{"formula": "bare rutile TiO2(110)", "case": "reaction InMe3 → InMe2* + Me* (dissociative adsorption), 1.15 nm² cell", "xc": "transition-state theory on r2SCAN+rVV10", "remark": "this method missed its lab check on barriers; sensitive to the slab's thickness", "lg(k/s⁻¹), adsorbed state → TS, at 100 °C": 11.3, "lg(k/s⁻¹), adsorbed state → TS, at 200 °C": 11.6, "lg(k/s⁻¹), adsorbed state → TS, at 300 °C": 11.8, "lg(k/s⁻¹), adsorbed state → TS, at 400 °C": 12.0}
{"formula": "otherwise H-covered Si(001)-2×1 with rebonded SB steps", "case": "reaction SiH2CH3* + H* → SiH2* + CH4(g) (elimination from an adsorbed fragment; the group's CH3 leaves with the other site's H) at two neighbouring rebonded atoms at a step's foot (Si-SiH2CH3 and Si-H), 4.73 nm² cell", "xc": "transition-state theory on RPBE//r2SCAN+rVV10", "remark": "not checked against measurements", "lg(k/s⁻¹), path start → TS, at 400 °C": -8.5, "lg(k/s⁻¹), path start → TS, at 600 °C": -3.6, "lg(k/s⁻¹), path start → TS, at 800 °C": -0.5, "lg(k/s⁻¹), path start → TS, at 1000 °C": 1.6}
{"formula": "hydroxylated α-Al2O3(0001) surface bearing 15.3 bridging OH per nm²", "case": "reaction O-ZnEt* + H2O → O-Zn(OH)* + C2H6 (co-reactant's ligand exchange; following O-H* + ZnEt2 → O-ZnEt* + C2H6; the grafted Zn is bonded to one O and two OH of the surface), 1.37 nm² supercell", "xc": "transition-state theory on RPBE//r2SCAN+rVV10", "remark": "r2SCAN+rVV10 missed its lab check on barriers; the reference surface relaxed to a lower form", "log10(kf/s⁻¹) at 300 °C starting from the adsorbed pre-reaction complex": 1.5}
{"formula": "otherwise clean InAs(110)", "case": "reaction C2H5* + H* → C2H6(g) (recombinative desorption) at two bonded surface atoms (In-C2H5 and As-H), 1.57 nm² cell", "xc": "transition-state theory on rev-vdW-DF2//r2SCAN+rVV10", "remark": "r2SCAN+rVV10 missed its lab check on barriers", "log10 of k in 1/s for the activated step at a temperature of 400 °C": 3.0, "log10 of k in 1/s for the activated step at a temperature of 550 °C": 4.8, "log10 of k in 1/s for the activated step at a temperature of 700 °C": 6.0}
{"formula": "β-Si3N4(0001) slab capped with 6.0 NH2/nm² and 6.0 NH/nm²", "case": "etch step (*N)2(*NH)Si(CF3) + HCl(g) → (*N)2(*NH)SiCl + CHF3(g) (HCl replacing CF3), 1.50 nm² surface cell", "xc": "transition-state theory on HSE06-D3(BJ)//r2SCAN+rVV10", "remark": "r2SCAN+rVV10 missed its lab check on barriers; a higher saddle may lie on the way; a proton is already shared or passed in the adsorbed state", "log₁₀[k(25 °C)/s⁻¹] for reaction from the adsorbed complex": -37.0, "log₁₀[k(250 °C)/s⁻¹] for reaction from the adsorbed complex": -15.1, "log₁₀[k(600 °C)/s⁻¹] for reaction from the adsorbed complex": -3.4}
{"formula": "bare RuO2(110) surface", "case": "etch step CCl4(g) → CCl3 (on 1 Ru) + Cl (on 1 Ru), where the CCl3 is held only through its Cl, with no bond from its C to the surface (CCl4 breaking its C-Cl bond), 1.18 nm² surface cell", "xc": "transition-state theory on r2SCAN+rVV10", "remark": "not checked against measurements; r2SCAN+rVV10's magnetism here may be an artefact", "log10 of the rate coefficient in s⁻¹ for crossing the activation barrier from the adsorbed state, 25 °C": 8.1, "log10 of the rate coefficient in s⁻¹ for crossing the activation barrier from the adsorbed state, 250 °C": 10.3, "log10 of the rate coefficient in s⁻¹ for crossing the activation barrier from the adsorbed state, 600 °C": 11.4}
{"formula": "bare α-quartz SiO2(0001) closed by siloxane bridges", "case": "etch step (*O)3SiF + HF(g) + NH3(g) → (*O)2SiF2 + *OH + NH3(g) (HF breaking the Si-O back bond, with NH3 as the proton's relay; once the site has reacted with 1 HF), 1.44 nm² surface cell", "xc": "transition-state theory on HSE06-D3(BJ)//r2SCAN+rVV10 with a CCSD(T) cluster correction", "remark": "r2SCAN+rVV10 missed its lab check on barriers; the products lie above the transition state", "log₁₀[k(25 °C)/s⁻¹] for reaction from the adsorbed complex": 5.6, "log₁₀[k(250 °C)/s⁻¹] for reaction from the adsorbed complex": 7.9, "log₁₀[k(600 °C)/s⁻¹] for reaction from the adsorbed complex": 9.1}
{"formula": "bare Si0.5Ge0.5(100), with buckled dimers (p(2×2))", "case": "etch step (*Ge)2(*SiF)GeF → (*Ge)2GeF2 + *Si (F moving from its neighbour; once the site has reacted with 1 F2), 1.22 nm² cell", "xc": "transition-state theory on rev-vdW-DF2//r2SCAN+rVV10", "remark": "r2SCAN+rVV10 missed its lab check on barriers; one random arrangement of the alloy", "log (base 10) of the elementary rate constant for barrier crossing, in 1/s, at a temperature of 25 °C": -23.5, "log (base 10) of the elementary rate constant for barrier crossing, in 1/s, at a temperature of 250 °C": -7.7, "log (base 10) of the elementary rate constant for barrier crossing, in 1/s, at a temperature of 600 °C": 0.7}
{"formula": "chlorinated monoclinic HfO2(-111) bearing 2.3 terminal Cl nm⁻² and 6.9 bridging Cl nm⁻²", "case": "etch step *HfCl2 + *O + HF(g) + HF(g) → *HfCl2-F + *O-H + HF(g), where F is shared with Hf (HF splitting its H-F bond over HfCl2 and O, with a second HF as the proton's relay), at a site where one Hf atom starts bonded to O at 1.98, O at 2.03, O at 2.06, O at 2.17, O at 2.31, Cl at 2.42, Cl at 2.73 Å, 1.31 nm² cell", "xc": "transition-state theory on RPBE//r2SCAN+rVV10", "remark": "not checked against measurements; a higher saddle may lie on the way; includes the strain of a crowded layer", "log10 of the rate coefficient in s⁻¹ for crossing the activation barrier from the adsorbed state, 25 °C": -24.1}
{"formula": "CaF2(111)", "case": "ligand transfer F* + Sn(acac)2 → acac* + SnF(acac), which hands acac to a top Ca atom (originally bonded to 7 F), 1.52 nm² cell", "xc": "transition-state theory on r2SCAN+rVV10", "remark": "this method missed its lab check on barriers; a higher saddle may lie on the way; a lower path may exist; the products lie above the transition state", "log10 of the rate coefficient in s⁻¹ for crossing the activation barrier from the adsorbed state, 150 °C": 2.9, "log10 of the rate coefficient in s⁻¹ for crossing the activation barrier from the adsorbed state, 250 °C": 4.7, "log10 of the rate coefficient in s⁻¹ for crossing the activation barrier from the adsorbed state, 350 °C": 5.9}
{"formula": "amorphous Ta2O5 with 4.7 OH/nm²", "case": "reaction O-H* + AlCl3 → O-AlCl2* + HCl (first ligand exchange), 1.27 nm² surface cell", "xc": "transition-state theory on RPBE//r2SCAN+rVV10", "remark": "r2SCAN+rVV10 missed its lab check on barriers; a higher saddle may lie on the way; one patch of a glass that a learned potential made; other bonds change too", "lg(k/s⁻¹), adsorbed state → TS, at 100 °C": -1.7, "lg(k/s⁻¹), adsorbed state → TS, at 200 °C": 1.4, "lg(k/s⁻¹), adsorbed state → TS, at 300 °C": 3.5, "lg(k/s⁻¹), adsorbed state → TS, at 400 °C": 4.9}
{"formula": "clean (10-10)-oriented GaN surface", "case": "reaction NH3(g) → NH2* + H* (dissociative adsorption; NH2 goes to the In atom and H to the N atom) at two bonded surface atoms (bare In and bare N), 1.32 nm² surface cell", "xc": "transition-state theory on HSE06-D3(BJ)//r2SCAN+rVV10", "remark": "r2SCAN+rVV10 missed its lab check on barriers", "lg(k/s⁻¹), adsorbed state → TS, at 700 °C": 9.4, "lg(k/s⁻¹), adsorbed state → TS, at 900 °C": 10.1, "lg(k/s⁻¹), adsorbed state → TS, at 1100 °C": 10.6}
{"formula": "(110) surface of tantalum carrying 0.8 Br per nm² on the terrace", "case": "etch step *Ta + *Br → TaBr(g) (the Ta is an adatom, and takes Br from the terrace), 1.23 nm² surface cell", "xc": "transition-state theory on rev-vdW-DF2//r2SCAN+rVV10", "remark": "not checked against measurements; a higher saddle may lie on the way; its electronic state is in doubt; the products lie above the transition state", "log10 of the rate constant of the barrier-crossing step at 25 °C, with k in s⁻¹": 6.0, "log10 of the rate constant of the barrier-crossing step at 250 °C, with k in s⁻¹": 8.8, "log10 of the rate constant of the barrier-crossing step at 600 °C, with k in s⁻¹": 10.3}
{"formula": "RuAl(110) with 1.0 chlorine atoms per square nanometre on the terrace", "case": "etch step *RuCl + *Cl → RuCl2(g) (the Ru is an adatom, and takes Cl from the terrace), 1.00 nm² surface cell", "xc": "transition-state theory on RPBE//r2SCAN+rVV10", "remark": "not checked against measurements; a higher saddle may lie on the way; a lower path may exist; its electronic state is in doubt; r2SCAN+rVV10's magnetism here may be an artefact; the products lie above the transition state", "log10 of the rate constant of the barrier-crossing step at 25 °C, with k in s⁻¹": -2.5, "log10 of the rate constant of the barrier-crossing step at 250 °C, with k in s⁻¹": 3.9, "log10 of the rate constant of the barrier-crossing step at 600 °C, with k in s⁻¹": 7.3}
{"formula": "bare AlN(10-10) surface", "case": "reaction Ti(NMe2)4 → Ti(NMe2)3* + NMe2* (dissociative adsorption), 0.93 nm² surface cell", "xc": "transition-state theory on HSE06-D3(BJ)//r2SCAN+rVV10", "remark": "r2SCAN+rVV10 missed its lab check on barriers; a lower path may exist; crowded by its periodic images", "lg(k/s⁻¹), adsorbed state → TS, at 100 °C": -2.2, "lg(k/s⁻¹), adsorbed state → TS, at 200 °C": 1.0, "lg(k/s⁻¹), adsorbed state → TS, at 300 °C": 3.0, "lg(k/s⁻¹), adsorbed state → TS, at 400 °C": 4.4}
{"formula": "otherwise H-covered diamond(110)", "case": "reaction NH2* → NH* + H* (decomposition of an adsorbed fragment; the group's H moves to a surface C atom that is bonded to its site) at two bonded surface atoms (C-NH2 and bare C), 1.07 nm² supercell", "xc": "transition-state theory on HSE06-D3(BJ)//r2SCAN+rVV10 with a ωB97M-V cluster correction", "remark": "r2SCAN+rVV10 missed its lab check on barriers", "decimal log of the per-second rate constant for surmounting the reaction barrier at 700 °C": 4.2, "decimal log of the per-second rate constant for surmounting the reaction barrier at 900 °C": 5.7, "decimal log of the per-second rate constant for surmounting the reaction barrier at 1100 °C": 6.8}
{"formula": "Ge(001) 2×1 surface without co-adsorbates", "case": "reaction BCl2* → BCl* + Cl* (decomposition of an adsorbed fragment; the group's Cl moves to a surface Ge atom that is three or more bonds from its site, and its B atom bonds to a surface Ge atom that is bonded to its site) at neighbouring atoms of two dimers in one row (Ge-BCl2 and Ge-Cl), 2.56 nm² surface cell", "xc": "transition-state theory on r2SCAN+rVV10", "remark": "this method missed its lab check on barriers", "log10 of k in 1/s for the activated step at a temperature of 300 °C": 4.3, "log10 of k in 1/s for the activated step at a temperature of 400 °C": 5.5, "log10 of k in 1/s for the activated step at a temperature of 500 °C": 6.4}
{"formula": "clean Si0.75Ge0.25(001)-(2×1), coherently strained to the Si lattice constant (−1.0%)", "case": "reaction N (adatom) + Si (top layer) → N (top layer) + Si (adatom) (an adatom's exchange into the top layer), 2.36 nm² surface cell", "xc": "transition-state theory on RPBE//r2SCAN+rVV10", "remark": "not checked against measurements; may be too high, as neighbouring dimers tilt alike at a saddle; one random arrangement of the alloy", "log10 of k in 1/s for the activated step at a temperature of 400 °C": 7.3, "log10 of k in 1/s for the activated step at a temperature of 600 °C": 8.6, "log10 of k in 1/s for the activated step at a temperature of 800 °C": 9.4, "log10 of k in 1/s for the activated step at a temperature of 1000 °C": 10.0}
{"formula": "clean (110)-oriented InSb surface", "case": "reaction Ga(C2H5)3(g) → Ga(C2H5)2* + C2H5* (dissociative adsorption; Ga(C2H5)2 goes to the Sb atom and C2H5 to the In atom) at two bonded surface atoms (bare In and bare Sb), 1.80 nm² surface cell", "xc": "transition-state theory on rev-vdW-DF2//r2SCAN+rVV10", "remark": "r2SCAN+rVV10 missed its lab check on barriers", "lg(k/s⁻¹), adsorbed state → TS, at 300 °C": 9.4, "lg(k/s⁻¹), adsorbed state → TS, at 400 °C": 9.8, "lg(k/s⁻¹), adsorbed state → TS, at 500 °C": 10.1}
{"formula": "amorphous Si2N2O with surface concentrations [NH2] = 1.7 nm⁻², [OH] = 3.4 nm⁻² and [NH] = 3.4 nm⁻²", "case": "etch step (*N)(*O)2Si(NH2) + HF(g) + HF(g) → (*N)(*O)SiF(NH2) + *OH + HF(g) (HF breaking the Si-O back bond, with a second HF as the proton's relay), reacting Si: initial d(Si-O) = 1.63, 1.64 Å, d(Si-N) = 1.71, 1.72 Å, 1.63 Å bond broken, 1.18 nm² supercell", "xc": "transition-state theory on rev-vdW-DF2//r2SCAN+rVV10", "remark": "r2SCAN+rVV10 missed its lab check on barriers; a higher saddle may lie on the way; its edge-sharing tetrahedra may be unusually reactive; one patch of a glass that a learned potential made; one site of one small amorphous model; the products lie above the transition state; the surface is metastable, as it has a lower form", "log₁₀[k(25 °C)/s⁻¹] for reaction from the adsorbed complex": -9.1, "log₁₀[k(250 °C)/s⁻¹] for reaction from the adsorbed complex": 0.2, "log₁₀[k(600 °C)/s⁻¹] for reaction from the adsorbed complex": 5.1}
{"formula": "bare Pd(111)", "case": "reaction CoCp(CO)2 → Co(C5H5)(CO)* + CO* (dissociative adsorption), 1.05 nm² cell", "xc": "transition-state theory on RPBE//r2SCAN+rVV10", "remark": "r2SCAN+rVV10 missed its lab check on barriers; its electronic state is in doubt", "lg(k/s⁻¹), adsorbed state → TS, at 100 °C": 8.9, "lg(k/s⁻¹), adsorbed state → TS, at 200 °C": 9.8, "lg(k/s⁻¹), adsorbed state → TS, at 300 °C": 10.4, "lg(k/s⁻¹), adsorbed state → TS, at 400 °C": 10.7}
{"formula": "hydroxylated monoclinic ZrO2(-111), with 4.5 bridging OH per nm²", "case": "reaction O-Zr(NMe2)3* → O-ZrH(NMe2)2* + MeN=CH2 (β-hydride elimination; following O-H* + Zr(NMe2)4 → O-Zr(NMe2)3* + HNMe2; the grafted Zr is bonded to two O of the surface), 1.33 nm² cell", "xc": "transition-state theory on RPBE//r2SCAN+rVV10", "remark": "not checked against measurements", "decimal log of the per-second rate constant for surmounting the reaction barrier at 100 °C": -13.5, "decimal log of the per-second rate constant for surmounting the reaction barrier at 200 °C": -8.0, "decimal log of the per-second rate constant for surmounting the reaction barrier at 300 °C": -4.4, "decimal log of the per-second rate constant for surmounting the reaction barrier at 400 °C": -1.9}
{"formula": "3C-SiC(001)-2×1, otherwise covered with H", "case": "reaction CH3* → CH2* + H* (decomposition of an adsorbed fragment; the group's H moves to a surface Si atom that is bonded to its site) at the two atoms of one dimer (Si-CH3 and bare Si), 1.52 nm² surface cell", "xc": "transition-state theory on HSE06-D3(BJ)//r2SCAN+rVV10", "remark": "r2SCAN+rVV10 missed its lab check on barriers", "log10 of k in 1/s for the activated step at a temperature of 1100 °C": 5.5, "log10 of k in 1/s for the activated step at a temperature of 1350 °C": 6.8, "log10 of k in 1/s for the activated step at a temperature of 1600 °C": 7.7}
{"formula": "hydroxylated hexagonal La2O3(0001) (10.0 OH nm⁻²)", "case": "reaction O-H* + O-AlMe2* → (O)2AlMe* + CH4 (later ligand exchange; following O-H* + AlMe3 → O-AlMe2* + CH4; the grafted Al is bonded to one O and one OH of the surface), 1.20 nm² surface cell", "xc": "transition-state theory on RPBE//r2SCAN+rVV10", "remark": "r2SCAN+rVV10 missed its lab check on barriers; may be largely strain; other bonds change too", "log10 of k in 1/s for the activated step at a temperature of 100 °C": -5.9, "log10 of k in 1/s for the activated step at a temperature of 200 °C": -2.1, "log10 of k in 1/s for the activated step at a temperature of 300 °C": 0.4, "log10 of k in 1/s for the activated step at a temperature of 400 °C": 2.2}